{"compound": "Nb3Mn5Co3Zn", "space_group": "P3m1", "system": "-0.75% uniaxial strain along [0001]", "method": "PET-OMat-S (machine-learned potential)", "elastic strain energy [meV atom⁻¹]": 0.481, "longitudinal stress in uniaxial tension (+) or compression (−) [GPa]": -1.689}
{"compound": "HfP2O6F2", "space_group": "P-3m1, trigonal", "method": "HSE06+D3(BJ)", "calculated band-gap energy [eV]": 6.7}
{"compound": "ScTi3Bi2P2", "space_group": "P3m1", "system": "P3m1 order with 26% unlike pairs", "method": "rMS-RPBEl", "remark": "doubtful: a label or description may not fit the structure that was computed", "mean density of states in a window of roughly ±0.4 eV centred on E_F [states/eV per atom]": 0.598}
{"compound": "SrBiFeTiO6", "space_group": "R3, rhombohedral", "method": "PET-OMat-S (machine-learned potential)", "remark": "not the ground state; without LO-TO splitting", "ω_max(Γ) [cm⁻¹]": 728}